HSE06 on r2SCAN geometries run on a-InGaZnO4 cooled at a rate of 270 × 10¹² K/s, O atom (bonded to 1 In, 2 Ga and 1 Zn; 3.37 Å from the defect) at an O vacancy (charge +2; the missing O was bonded to 1 Ga and 2 Zn; nearest metals Ga at 2.0 Å, Ga at 3.0 Å, Zn at 3.0 Å, Zn at 3.0 Å and Ga at 3.1 Å) (remark: such values missed their lab check; a learned potential made the glass; includes a lasting rearrangement of the glass) finished: quadrupole coupling C_Q of ¹⁷O = -1.27 MHz
r2SCAN+rVV10 run on TaF5 adsorbed on α-quartz SiO2(0001) with 9.7 geminal silanols per nm², coverage 0.70 per nm², intact finished: deformation energy of the surface = 0.44 eV, deformation energy of the adsorbate = 0.43 eV, interaction energy of the deformed adsorbate and surface = -2.12 eV, nonlocal dispersion term of the adsorption energy = -0.26 eV, zero-point energy change on adsorption = 0.02 eV, highest harmonic wavenumber of the adsorbate = 739 cm-1